DFT results

Formula; Space group; Theory; E_form [eV atom⁻¹]
orthorhombic Ta2ZrC; Cmmm; optPBE-vdW; -0.46